r2SCAN+rVV10 gives ErH₂Cl (space group P6/mmm) (spin-restricted) a volumetric mass density of 5.35 g/cm3.